Computed values

According to HSE06 on r2SCAN+rVV10 geometries, 2H-WS2 (space group P63/mmc) doped with 2.3×10²¹ cm⁻³ selenium occupying 6.25% of the sulfur sites (bulk layered material, ordered neutral dopants, lattice constants fixed at pristine r2SCAN+rVV10 values, SOC neglected) (remark: not checked against measurements) has a CB group velocity divided by that of the pristine host, corrected for supercell folding and taken at the level one electron per impurity atom would reach of 1.04, an unfolded conduction band (CB) weight at the Fermi level for an electron density equal to the dopant density of 99 %, a Se-derived fraction of the conduction band (CB) at the nominal Fermi level for one electron per impurity of 2.9 % and a pre-doping CB weight on the replaced atom at EF for 1 e⁻ per dopant of 2.6 %. At the HSE06 on r2SCAN geometries level, cubic SrTiO3 (Pm-3m) doped with Y on 12.5% of the Sr sites (2.1×10²¹ cm⁻³) (neutral dopants arranged periodically, fixed undoped r2SCAN cell, without spin-orbit interaction) (remark: not checked against measurements; forms that distort the whole host were lower) shows a band velocity at the Fermi surface normalized to the undoped band's (corrected for the dopant array's band folding) of 0.99, an unfolded spectral weight at the Fermi level of 99 %, a relative Y weight in the band's Fermi-surface states of 0.6 % and a site-projected band weight at the Fermi surface (replaced atom, before doping) of 0.2 %. According to LAK on r2SCAN+rVV10 geometries, WSe2 (2H polytype, P63/mmc) containing 5.0×10²⁰ Re atoms per cm³ on 3.12% of its W lattice sites (3D bulk layered phase, charge-neutral ordered dopants, undoped r2SCAN+rVV10 cell, mm2 dopant site, no spin-orbit) (remark: not checked against measurements; another form is close in energy, and other methods may prefer it) has a CB group velocity divided by that of the pristine host, corrected for supercell folding and taken at the level one electron per impurity atom would reach of 0.94, an unfolded conduction band (CB) weight at the Fermi level for an electron density equal to the dopant density of 84 %, a Re-derived fraction of the conduction band (CB) at the nominal Fermi level for one electron per impurity of 7.6 % and a pre-doping CB weight on the replaced atom at EF for 1 e⁻ per dopant of 2.4 %. At the HSE06 on r2SCAN geometries level, Pb-substituted SiGe (F-43m, 1.56% Pb occupancy on the Si site, 3.7×10²⁰ cm⁻³) (periodically doped ordered alloy, neutral impurities, r2SCAN cell parameters from before doping, excluding SOC) (remark: not checked against measurements) shows a CB group velocity divided by that of the pristine host, corrected for supercell folding and taken at the level one electron per impurity atom would reach of 1, an unfolded conduction band (CB) weight at the Fermi level for an electron density equal to the dopant density of 98 %, a Pb-derived fraction of the conduction band (CB) at the nominal Fermi level for one electron per impurity of 1.0 % and a pre-doping CB weight on the replaced atom at EF for 1 e⁻ per dopant of 0.7 %. According to HSE06 on r2SCAN geometries, ZnTe (space group F-43m) doped with Na to 1.1×10²¹ cm⁻³ (6.25% substitution of Zn) (non-SOC calculation, ordered array of charge-neutral dopants, undoped r2SCAN+rVV10 cell parameters) (remark: not checked against measurements) has a band velocity at the Fermi surface normalized to the undoped band's (corrected for the dopant array's band folding) of 0.87, an unfolded spectral weight at the Fermi level of 81 %, a relative Na weight in the band's Fermi-surface states of 0.3 % and a site-projected band weight at the Fermi surface (replaced atom, before doping) of 0.9 %. According to TASK on r2SCAN geometries, In2O3 (Ia-3) with B on 6.25% of the In sites (1.9×10²¹ cm⁻³) (periodic array of neutral dopants, site beside 6 O, at the undoped r2SCAN lattice, site symmetry 1, no spin-orbit coupling) (remark: not checked against measurements; another form is close in energy, and other methods may prefer it) has a CB group velocity divided by that of the pristine host, corrected for supercell folding and taken at the level one electron per impurity atom would reach of 0.97, an unfolded conduction band (CB) weight at the Fermi level for an electron density equal to the dopant density of 87 %, a B-derived fraction of the conduction band (CB) at the nominal Fermi level for one electron per impurity of 0.5 % and a pre-doping CB weight on the replaced atom at EF for 1 e⁻ per dopant of 3.3 %. According to TASK on r2SCAN geometries, anatase TiO2 (I41/amd) containing 9.1×10²⁰ cm⁻³ substitutional H on O sites (1.56% site fraction) (neutral dopants arranged periodically, fixed undoped r2SCAN cell, without spin-orbit interaction) (remark: not checked against measurements) has a band velocity at the Fermi surface normalized to the undoped band's (corrected for the dopant array's band folding) of 0.94, an unfolded spectral weight at the Fermi level of 96 %, a relative H weight in the band's Fermi-surface states of 0.0 % and a site-projected band weight at the Fermi surface (replaced atom, before doping) of 0.0 %. At the TASK on r2SCAN geometries level, F-doped MgZnO2 (Pmc2₁), 6.25% F_O, 2.6×10²¹ cm⁻³ (ordered alloy, periodic array of neutral dopants, site beside 2 Mg and 2 Zn, at the undoped r2SCAN lattice, site symmetry m, no spin-orbit coupling) (remark: not checked against measurements; another form is close in energy, and other methods may prefer it) shows a band velocity at the Fermi surface normalized to the undoped band's (corrected for the dopant array's band folding) of 0.99, an unfolded spectral weight at the Fermi level of 95 %, a relative F weight in the band's Fermi-surface states of 2.6 % and a site-projected band weight at the Fermi surface (replaced atom, before doping) of 3.5 %. At the LAK on r2SCAN geometries level, germanium-doped P6₃mc InN with 1.39% substitution on the indium sublattice (4.5×10²⁰ dopant atoms/cm³) (neutral dopants arranged periodically, fixed undoped r2SCAN cell, without spin-orbit interaction) (remark: not checked against measurements) shows a band velocity at the Fermi surface normalized to the undoped band's (corrected for the dopant array's band folding) of 1, an unfolded spectral weight at the Fermi level of 98 %, a relative Ge weight in the band's Fermi-surface states of 0.5 % and a site-projected band weight at the Fermi surface (replaced atom, before doping) of 0.6 %. According to TASK on r2SCAN geometries, B-substituted GaAs (F-43m, 1.56% B occupancy on the Ga site, 3.4×10²⁰ cm⁻³) (neutral dopants arranged periodically, fixed undoped r2SCAN cell, without spin-orbit interaction) (remark: not checked against measurements) has a CB group velocity divided by that of the pristine host, corrected for supercell folding and taken at the level one electron per impurity atom would reach of 1, an unfolded conduction band (CB) weight at the Fermi level for an electron density equal to the dopant density of 97 %, a B-derived fraction of the conduction band (CB) at the nominal Fermi level for one electron per impurity of 3.5 % and a pre-doping CB weight on the replaced atom at EF for 1 e⁻ per dopant of 1.0 %. At the TASK on r2SCAN geometries level, O-substituted 4H-SiC (P63mc, dopant concentration 7.6×10²⁰ cm⁻³, 1.56% of C positions) (periodically repeated neutral dopants, k site coordinated by 4 Si, r2SCAN lattice constants of the pristine host, site symmetry m, no SOC) (remark: not checked against measurements; another form is close in energy, and other methods may prefer it) shows a CB group velocity divided by that of the pristine host, corrected for supercell folding and taken at the level one electron per impurity atom would reach of 0.97, an unfolded conduction band (CB) weight at the Fermi level for an electron density equal to the dopant density of 68 %, an O-derived fraction of the conduction band (CB) at the nominal Fermi level for one electron per impurity of 0.4 % and a pre-doping CB weight on the replaced atom at EF for 1 e⁻ per dopant of 0.8 %. At the LAK on r2SCAN geometries level, Be-substituted GaP (F-43m, 3.12% Be occupancy on the Ga site, 7.7×10²⁰ cm⁻³) (neutral dopants arranged periodically, fixed undoped r2SCAN cell, without spin-orbit interaction) (remark: not checked against measurements) shows a band velocity at the Fermi surface normalized to the undoped band's (corrected for the dopant array's band folding) of 0.99, an unfolded spectral weight at the Fermi level of 99 %, a relative Be weight in the band's Fermi-surface states of 0.8 % and a site-projected band weight at the Fermi surface (replaced atom, before doping) of 0.8 %. At the r2SCAN meta-GGA level, In-doped MgZnO2 (Pmc2₁), 12.5% In_Mg, 2.6×10²¹ cm⁻³ (periodically doped ordered alloy, neutral impurities, r2SCAN cell parameters from before doping, excluding SOC) (remark: not checked against measurements; the mass is rough, as the band is strongly mixed) shows a band velocity at the Fermi surface normalized to the undoped band's (corrected for the dopant array's band folding) of 0.89. At the r2SCAN meta-GGA level, rutile GeO2 (P42/mnm) doped with Cl on 1.04% of the O sites (7.5×10²⁰ cm⁻³) (neutral dopants arranged periodically, fixed undoped r2SCAN cell, without spin-orbit interaction) (remark: not checked against measurements) shows a band velocity at the Fermi surface normalized to the undoped band's (corrected for the dopant array's band folding) of 0.98, an unfolded spectral weight at the Fermi level of 97 %, a relative Cl weight in the band's Fermi-surface states of 1.0 % and a site-projected band weight at the Fermi surface (replaced atom, before doping) of 0.5 %. At the HSE06 on r2SCAN geometries level, rutile GeO2 (P42/mnm) with F on 2.08% of the O sites (1.5×10²¹ cm⁻³) (periodic array of neutral dopants, at the undoped r2SCAN lattice, no spin-orbit coupling) (remark: not checked against measurements) shows a band velocity at the Fermi surface normalized to the undoped band's (corrected for the dopant array's band folding) of 1.02, an unfolded spectral weight at the Fermi level of 97 %, a relative F weight in the band's Fermi-surface states of 1.0 % and a site-projected band weight at the Fermi surface (replaced atom, before doping) of 0.9 %. According to r2SCAN meta-GGA, Si-substituted InSb (F-43m, 1.56% Si occupancy on the Sb site, 2.3×10²⁰ cm⁻³) (non-SOC calculation, ordered array of charge-neutral dopants, undoped r2SCAN+rVV10 cell parameters) (remark: not checked against measurements) has a band velocity at the Fermi surface normalized to the undoped band's (corrected for the dopant array's band folding) of 0.99, an unfolded spectral weight at the Fermi level of 99 %, a relative Si weight in the band's Fermi-surface states of 0.9 % and a site-projected band weight at the Fermi surface (replaced atom, before doping) of 1.2 %.